Compound & Symmetry & System & Method & Remark & Result \\
\hline
ordered Hf$_{0.5}$Zr$_{0.5}$O$_2$ & No. 7 & Sc$_\text{Hf}$–V$_\text{O}$, on the O site with 2 Hf + 1 Zr neighbours at a mean 2.11 Å, net spin 1 μB at charge 0 and 0 μB at charge -1, in a metastable form at charge -1 & HISS & the host also self-traps holes; such values missed their lab check & E$_{em}$^vert (h⁺ capture, initial q = -1) 4.16 eV; vertical excitation energy from the VBM to the defect level, initial charge state 0 6.07 eV \\
clean Rh(111) & - & band of the bend of NH bonded to N and two Rh (the lower in wavenumber of 2 such; one mode per cell) at the reacting site after the step N2H4 → NHNH2* + H* (N2H4 dissociates at a bond to H), 1.0 nm² cell & DFT-PBEsol & not checked against measurements; the product may have lower forms & IR intensity per cell from the dynamic dipole normal to the surface 0.0 km/mol \\
hydroxylated monoclinic ZrO$_2$(-111), with 4.5 bridging OH per nm² & - & reaction O-H* + Zr(MeCp)2Me(OMe) → O-Zr(MeCp)2(OMe)* + CH4 (first ligand exchange), 1.33 nm² cell & r2SCAN+rVV10 & this method missed its lab check on barriers & barrier height ΔE‡ referenced to the adsorbed reactant state 0.61 eV; energy of the transition state with respect to the infinitely separated reactants -1.20 eV; E(TS) − E(adsorbed products) 1.90 eV; overall kinetic barrier (largest E$_{later}$ − E$_{earlier}$ over all pairs of states, counting desorption) 0.61 eV \\
amorphous SiO$_2$ film surface carrying 4.1 fluorine atoms per nm² & - & ligand transfer F* + HCOOH → HCOO* + HF, which hands HCOO to a top Si atom (originally bonded to 3 O and 1 F), 1.45 nm² cell & HSE06-D3(BJ)//r2SCAN+rVV10 & not checked against measurements; one patch of a glass that a learned potential made; the surface is metastable, as it has a lower form & reactant adsorption energy before reaction (negative means binding) -0.52 eV; reaction energy at infinite separation of both reactants and products 0.51 eV; reaction energy to the adsorbed products, referenced to the separated reactants, excluding desorption 0.06 eV; product desorption energy 0.45 eV \\